According to r²SCAN, the Pt(Ag) defect in Au6Ag2Zn3 (space group C2/m) (1 out of 6) has a substitution energy of -0.37 eV.
According to PET-OMat-S (machine-learned potential), Ti substituting for In (site 1 of 2) in YScInN3 (space group C2) (1 in 6) has a substitution energy of -3.42 eV.
According to HSE06, W substituting for Cr in VCr4Al (space group F-43m) (1 in 16) has a substitution energy of -0.23 eV.
According to TPSS, the Cd(Sb) defect in Pt5SnSb (space group P4/mmm) (1 out of 4) (remark: doubtful: it includes the strain energy of another functional's geometry) has a substitution energy of 0.50 eV.
According to PBEsol, the Nb(Ir) defect in L10 VIr (1 out of 16) has a substitution energy of 1.05 eV.
According to r²SCAN, the Co(Pb) defect in alpha-PbO2 (1 out of 8) (remark: doubtful) has a substitution energy of 1.25 eV.
According to HSE06, the C(B) defect in YRh2NiB (space group P2/m) (1 out of 6) has a substitution energy of 1.84 eV.
At the HSE06 level, the Ge(P) defect (8-fold site) in CsZn4P3 (space group P4/mmm) (1 out of 12) (remark: doubtful: it includes the strain energy of another functional's geometry) shows a substitution energy of 1.37 eV.
At the r2SCAN+SOC level, the Cd(In) defect (9-fold site) in AgIn5 (space group I4/mcm) (1 out of 20) (remark: doubtful: it includes the strain energy of another functional's geometry) shows a substitution energy of -0.05 eV.
At the PBEsol level, the Sc(Hf) defect in Ba2HfTe4 (space group P21/m) (1 out of 4) (remark: doubtful) shows a substitution energy of -0.32 eV.
At the r²SCAN level, a vanadium-on-niobium substitution (site 2 of 2) in Nb2TiSiC4 (space group P3m1) (1 out of 8) shows a substitution energy of 0.02 eV.
At the PET-OMat-S (machine-learned potential) level, the Os(Ru) defect in La3Ru (space group Pnma) (1 out of 8) shows a substitution energy of 0.25 eV.
According to PBEsol, the Cd(Ga) defect in BaPd3Ga2 (space group P6/mmm) (1 out of 12) has a substitution energy of 0.76 eV.
At the optB88-vdW level, the Ga(Sb) defect (4-fold site) in Sr2Ag4BiSb3 (space group C222) (1 out of 9) (remark: doubtful: it includes the strain energy of another functional's geometry) shows a substitution energy of 0.10 eV.
At the SOGGA level, the Au(Pd) defect in PdF4 (space group I41md) (1 out of 8) (remark: doubtful: it includes the strain energy of another functional's geometry) shows a substitution energy of 1.86 eV.
According to r²SCAN, the Sb(Bi) defect in K4ZnBi2 (space group C2221) (1 out of 8) has a substitution energy of -0.27 eV.
At the PBEsol level, the Bi(Se) defect (site 1 of 3) in Ag3PSe4 (space group Pmn21) (1 out of 16) shows a substitution energy of 1.09 eV.
According to SevenNet-l3i5 (machine-learned potential), Cd substituting for Sn (8-fold site) in YMn6Ga2Sn4 (space group P6/mmm) (1 in 12) has a substitution energy of 0.78 eV.
According to r2SCAN+rVV10, the I(Br) defect in HPbSeBr (space group C2/m) (1 out of 6) has a substitution energy of 0.39 eV.
According to rMS-RPBEl, the Ga(B) defect in Pd5Cu5B2 (space group F-43m) (1 out of 4) (remark: doubtful: it includes the strain energy of another functional's geometry) has a substitution energy of 0.07 eV.
According to vdW-DF-cx, Bi substituting for Sb in Au7AgIn2Sb2 (space group C2/m) (1 in 4) (remark: doubtful: it includes the strain energy of another functional's geometry) has a substitution energy of 0.11 eV.
According to PBEsol, Sb substituting for Po in FrLiZnPo2 (space group I-4m2) (1 in 10) has a substitution energy of 1.30 eV.
According to r²SCAN, the Mo(Zr) defect in ZrS (space group I41md) (1 out of 18) has a substitution energy of 3.56 eV.
At the HSE06 level, the W(Sb) defect (site 2 of 2) in In4Sb3Se (space group I-42m) (1 out of 12) shows a substitution energy of 5.04 eV.
According to r2SCAN+D3(BJ)-ATM, Zr substituting for Nb in B-Nb2O5 (space group C2/c) (1 in 8) has a substitution energy of 0.61 eV.
According to r²SCAN, the Ni(Au) defect (10-fold site) in MgAu5As (space group P4/mmm) (1 out of 20) has a substitution energy of 0.07 eV.
According to PET-OMAD-S (machine-learned potential), the Ta(W) defect in WMn2Si (space group Fm-3m) (1 out of 8) has a substitution energy of -0.61 eV.
According to PBEsol, the As(Bi) defect in Pt9In2Bi (space group P4/mmm) (1 out of 4) has a substitution energy of 0.13 eV.
According to OFR2, the Ni(Al) defect in delafossite AgAlO2 (space group R-3m) (1 out of 7) (remark: doubtful: it includes the strain energy of another functional's geometry) has a substitution energy of 5.38 eV.
At the r2SCAN+SOC level, the Sn(In) defect in Sc2InAlC (space group P4/mmm) (1 out of 6) (remark: doubtful: it includes the strain energy of another functional's geometry) shows a substitution energy of -0.22 eV.
According to SevenNet-l3i5 (machine-learned potential), the Ta(Zr) defect (14-fold site) in Zr6FeSb2 (space group P31m) (1 out of 18) has a substitution energy of 0.27 eV.
At the HSE06 level, Zn substituting for Bi (site 3 of 4) in Bi4Ta2O11 (space group P-1) (1 in 8) shows a substitution energy of 1.19 eV.